When Li2NbBiO6 (R3) (R3 order with 50% unlike pairs) is calculated with PET-OMAD-S (machine-learned potential), the cell volume per atom is 12.8 Å^3/atom.